Calculated properties

compound, case, theory, remark, result
Ti(C2H4)Br3 adsorbate on Al-terminated γ-TiAl (110), -, rev-vdW-DF2, -, d(C–C) in the adsorbate 1.53 Å
MoO2(C2H5)F adsorbed on the Mo(110) surface, -, rev-vdW-DF2, "some starts fell apart, so it may be short-lived", d(C–C) in the adsorbate 1.52 Å; length of the Mo–F bond in the adsorbed state 1.90 Å; max. Mo-O bond length (adsorbate) 2.35 Å
W(C2H5)F3 adsorbed on the W(110) surface, -, rev-vdW-DF2, -, d(C–C) in the adsorbate 1.53 Å; max. W-F bond length (adsorbate) 2.08 Å
AlH(Me-amd)* on Ni(111), "Me-amd: N,N'-dimethylacetamidinate", rev-vdW-DF2, "some starts fell apart, so it may be short-lived", d(C–C) in the adsorbate 1.51 Å; length of the Al–H bond in the adsorbed state 1.59 Å
Ru(C2H5)(CO)2 adsorbed on the Ru(10-15) surface, -, rev-vdW-DF2, -, d(C–C) in the adsorbate 1.52 Å; max. C-O bond length (adsorbate) 1.23 Å